First-principles data

[DFT (PBEsol)] Ga3PAsSb (Imm2) (remark: doubtful: the gap is so narrow that the bands may be inverted): electron band mass = 0.03 mₑ
[DFT-LDA] In2GaAlO6 (Cm), (100) plane strained biaxially by -2.4%: electron band mass = 0.24 mₑ
[optB88-vdW] Mg2CdWSe6 (Imm2) (remark: doubtful: the gap is so narrow that the bands may be inverted): electron band mass = 0.29 mₑ
[DFT (PBE)] Hf3ZrO8 (Amm2), uniaxially strained by -1.6% along [010]: electron band mass = 0.91 mₑ
[DFT (PBE)] Ca3WO6 (P21/c): electron band mass = 1.15 mₑ
[DFT (PBEsol)] Ag3AsSe3 (R3c), 1.5 GPa (remark: doubtful: the gap is so narrow that the bands may be inverted): electron band mass = 0.43 mₑ
[DFT (PBE)] AsTaO4 (Cmmm): electron band mass = 0.39 mₑ
[DFT (PBE)] MgZnSiO4 (C2/m), uniaxially strained by -2% along [010]: electron band mass = 0.37 mₑ